Simulation summary

Task: estimate the HSE result for ScAg5 in F-43m.
Answer: formation enthalpy 0.0 eV per atom

Task: estimate the r²SCAN result for LiInS2 in P3m1.
Answer: formation enthalpy -1.1 eV per atom

Task: estimate the GGA-PBEsol result for PdTiZr₂Si₄ in Pm.
Answer: formation enthalpy -0.7 eV per atom

Q: What does HSE give for Al₄PdSi in P4/mmm?
A: The formation enthalpy is -0.4 eV per atom.

Q: What does rVV10 give for IrSi₂ in Cmce?
A: The formation enthalpy is -0.4 eV per atom.

Q: What does r²SCAN give for SnCu₂MgTe₃Se in Cm?
A: The formation enthalpy is -0.4 eV per atom.

Q: What does AM05 give for Au₂YAs₂ in P-3m1?
A: The formation enthalpy is -0.6 eV per atom.

Q: What does PET-OMAD-S+D3(BJ) (machine-learned potential) give for Rb3K2AgBiSb in R3m?
A: The formation enthalpy is -0.4 eV per atom.

Q: What does DFT-LDA give for ZrAuPO₅ in C2/c (remark: doubtful: it includes the strain energy of another functional's geometry)?
A: The formation enthalpy is -2.5 eV per atom.

Q: What does HSE06+D3(BJ) give for CuZn₃O₄ in Pm-3m?
A: The formation enthalpy is -1.1 eV per atom.

Task: estimate the MACE-MPA-0 (machine-learned potential) result for AuYC₂ in Amm2.
Answer: formation enthalpy 0.1 eV per atom

Q: What does PET-MAD-S 1.6 (machine-learned potential) give for KRbSnCl6 in P3m1?
A: The formation enthalpy is -1.7 eV per atom.

Q: What does optB86b-vdW give for Cr₂Ti₂C₃ in C2/m (remark: doubtful: it includes the strain energy of another functional's geometry)?
A: The formation enthalpy is -0.6 eV per atom.

Q: What does r²SCAN give for BaSrZn2SiGa in P3m1?
A: The formation enthalpy is -0.4 eV per atom.

Q: What does r²SCAN give for ordered Ba₀.₅Sr₀.₅Ca₂P₂ in C2/m?
A: The formation enthalpy is -1.3 eV per atom.

Q: What does GGA-PBEsol give for ZrHf₂Se₆ in Cm?
A: The formation enthalpy is -1.2 eV per atom.